We ran r2SCAN on La2PdCu3 (Fmmm) and found that its unit-cell edge length a is 7.742 Å, its b-axis length is 8.683 Å and its c-axis length is 15.06 Å.
We ran r2SCAN on Cr on the Rh site (CrRh) in NaRhSe2 (R-3m) (1 in 7) and found that its unit-cell edge length a is 3.770 Å, its c-axis length is 19.83 Å, its avg. dopant–NN distance (6 neighbors) is 2.558 Å and its lattice volume change on a per-atom basis is 0.252 %.